DFT results

The reaction MoO2Cl2 → MoOCl2* + O* at a full inhibitor layer of methanethiol (bound by MeSH → CH3S* + ½ H2; 7.8 per nm²) on clean Mo(110) (slab cell with a surface area of 1.54 nm²) was studied in r2SCAN+rVV10 (remark: not checked against measurements), where its ΔE, separated reactants → adsorbed products equals -1.96 eV.
Bis(ethylcyclopentadienyl)ruthenium adsorbed on a full inhibitor layer of bis(dimethylamino)dimethylsilane (bound by SiMe2(NMe2)2 + H* → SiC4H12N* + C2H7N; 2.0 per nm²) on OH-terminated amorphous TiO2 (4.1 OH nm⁻²) (slab cell with a surface area of 1.46 nm²) was studied in transition-state theory on rev-vdW-DF2//r2SCAN+rVV10 (remark: not checked against measurements; one patch of a glass that a learned potential made; with estimated vibrations), where its Arrhenius activation energy of molecular desorption at 250 °C equals 0.59 eV, its base-10 logarithm of the rate constant for desorption of the intact molecule in s⁻¹ at 150 °C equals 11.2 and its base-10 logarithm of the rate constant for desorption of the intact molecule in s⁻¹ at 250 °C equals 12.6.
gaseous ZnMe(NHtBu)⁻ (doublet, anion of: (tert-butylamido)(methyl)zinc) was studied in ωB97X-D3(BJ) (remark: the ion is at best metastable), where its net Hirshfeld charge on the Zn atom equals -0.06 e, its net Hirshfeld charge on the Me ligand equals -0.43 e, its Hirshfeld charge on the tert-butylamido ligand equals -0.52 e, its unpaired spin population on zinc from Hirshfeld analysis equals 0.74, its Hirshfeld spin population on CH₃ equals 0.15 and its Hirshfeld spin population on the tert-butylamido ligand equals 0.11.
The reaction W(CO)6 → W(CO)5* + CO on OH-terminated amorphous Al2O3 (7.2 OH nm⁻²) (slab cell with a surface area of 1.11 nm²) was studied in HSE06-D3(BJ)//r2SCAN+rVV10 (remark: not checked against measurements; one patch of a glass that a learned potential made; other bonds change too; the slab has a lower form), where its ΔE, separated reactants → adsorbed products equals -0.26 eV, its net reaction energy with reactants and products at infinite separation equals -0.04 eV and its gaseous product desorption energy equals 0.22 eV.